AgMn12Se12At (R3, No. 146) / HSE06 / formation energy per atom: -0.98 eV per atom
ScPt4Zn11 (P4/mmm, No. 123) / PBEsol / formation energy per atom: -0.46 eV per atom
ZnAl4 (R-3m, No. 166) / r2SCAN / formation energy per atom: 0.02 eV per atom
Cs4TeO5 (I4) / r2SCAN+rVV10 / formation energy per atom: -1.61 eV per atom